Simulation summary

According to r²SCAN, Sn$_{3}$Al$_{2}$Ir$_{3}$Ru$_{3}$Ta$_{5}$Li$_{2}$ in Imm2, no. 44 has an incompressibility of 200 GPa. According to r2SCAN+rVV10, Cs2(N3)Br in I4/mmm has an incompressibility of 20 GPa. According to r2SCAN+rVV10, Mg2Sn2As3P in C2 has an incompressibility of 57 GPa. According to r2SCAN+U, Ni$_{24}$Zn$_{5}$LiO$_{30}$ in C2/m, no. 12 has an incompressibility of 205 GPa. At the r²SCAN level, Ag6SiO4(SO4) in I41/amd shows an incompressibility of 86 GPa. According to r2SCAN+rVV10, AlGaCuAgS$_{4}$ in I-4, no. 82 has an incompressibility of 82 GPa. At the r2SCAN+rVV10 level, TaNCl$_{2}$ in C2/m, no. 12 shows an incompressibility of 16 GPa. At the r²SCAN level, Pd$_{3}$Ca$_{4}$C$_{12}$ in P-3m1, no. 164 shows an incompressibility of 114 GPa. According to r²SCAN, CaSe in P6$_{3}$/mmc, no. 194 has an incompressibility of 52 GPa. In the lab, CaSe (NaCl type, Fm-3m) shows a bulk modulus of 49 GPa (mean cation polyhedral modulus, equals crystal's by symmetry). According to r²SCAN, BeZnCd$_{2}$Se$_{4}$ in Pmn2$_{1}$, no. 31 has an incompressibility of 60 GPa. At the r²SCAN level, Rh$_{3}$BO$_{6}$ in Pnma, no. 62 shows an incompressibility of 237 GPa. According to r2SCAN+U, Co$_{3}$Ca$_{2}$O$_{8}$ in R-3m, no. 166 has an incompressibility of 145 GPa.